{"compound": "Nb2WMoO8", "space_group": "Pmmm", "system": "As substituting for O (next to 1 Nb and 2 W), 4.17% As", "method": "DFT (PBEsol)", "D(E) averaged from about 0.4 eV below to about 0.4 eV above E_F [states/eV per atom]": 0.463}
{"compound": "HfZrNbN3", "space_group": "C2, No. 5", "system": "Ta replacing Zr, 1 of 5 replaced", "method": "DFT (PBE)", "D(E) averaged from about 0.4 eV below to about 0.4 eV above E_F [states/eV per atom]": 0.334}
{"compound": "Co2PtPdSi4", "space_group": "Pm, No. 6", "system": "Ni replacing Co (next to 2 Co, 2 Pt and 6 Si), 1 of 8 replaced", "method": "DFT (PBEsol)", "D(E) averaged from about 0.4 eV below to about 0.4 eV above E_F [states/eV per atom]": 0.274}
{"compound": "PdNiGaAs", "space_group": "Pmn21, No. 31", "system": "Pt replacing Pd, 1 of 8 replaced", "method": "r2SCAN meta-GGA", "D(E) averaged from about 0.4 eV below to about 0.4 eV above E_F [states/eV per atom]": 0.333}
{"compound": "ZrTa6C7", "space_group": "R-3m, No. 166", "system": "Mo replacing Ta (site 1 of 3), 5.56% Mo doping", "method": "DFT (PBEsol)", "D(E) averaged from about 0.4 eV below to about 0.4 eV above E_F [states/eV per atom]": 0.307}
{"compound": "SrAl4", "space_group": "I4/mmm, No. 139", "system": "Ge replacing Al (5-fold site), 5% Ge doping", "method": "DFT (PBEsol)", "D(E) averaged from about 0.4 eV below to about 0.4 eV above E_F [states/eV per atom]": 0.321}
{"compound": "WMoN2", "space_group": "P3m1", "system": "neutral W vacancy (site 1 of 2), 32-atom cell", "method": "DFT-LDA", "D(E) averaged from about 0.4 eV below to about 0.4 eV above E_F [states/eV per atom]": 0.373}
{"compound": "Ta3Mo3N4", "space_group": "P4mm, No. 99", "system": "O replacing N (site 4 of 4), 25% O doping", "method": "DFT (PBEsol)", "D(E) averaged from about 0.4 eV below to about 0.4 eV above E_F [states/eV per atom]": 0.332}
{"compound": "ScNi3", "space_group": "Pm-3m, No. 221", "system": "Co replacing Ni, 16.7% Co doping", "method": "DFT-LDA", "D(E) averaged from about 0.4 eV below to about 0.4 eV above E_F [states/eV per atom]": 1.000, "spin polarisation of the electronic states near the Fermi level [%]": -49.98, "total spin moment per cell [μ_B]": 2.102, "maximum site-projected spin moment [μ_B]": 1.162}
{"compound": "PbSi5Ge6", "space_group": "P3m1, No. 156", "system": "Ga replacing Si (site 3 of 5), 5% Ga doping", "method": "DFT (PBE)", "D(E) averaged from about 0.4 eV below to about 0.4 eV above E_F [states/eV per atom]": 0.093}
{"compound": "Cu3P", "space_group": "P-3c1, No. 165", "system": "neutral Cu monovacancy (next to 9 Cu and 3 P), 24-atom simulation cell", "method": "RPBE", "D(E) averaged from about 0.4 eV below to about 0.4 eV above E_F [states/eV per atom]": 0.181}
{"compound": "full-Heusler Co2FeSi", "method": "DFT (PBE)", "remark": "doubtful", "D(E) averaged from about 0.4 eV below to about 0.4 eV above E_F [states/eV per atom]": 0.720, "spin polarisation of the electronic states near the Fermi level [%]": -45.10}